DFT results

Q: What does r2SCAN+rVV10 give for hexagonal MgI2 (P6_3mc, No. 186)?
A: The heat of formation is -1.2 eV per atom.
Measurements on MgI2 (P-3m1) find a formation enthalpy of -364 kJ/mol (298 K).

Q: What does DFT-PBE give for orthorhombic HgSiS3 (F222, No. 22)?
A: The heat of formation is -0.4 eV per atom.

Q: What does optB86b-vdW give for trigonal LaSiI (P-3m1, No. 164)?
A: The heat of formation is -1.2 eV per atom.

Q: What does r2SCAN+rVV10 give for orthorhombic MnBaS2 (Cmcm, No. 63)?
A: The heat of formation is -1.8 eV per atom.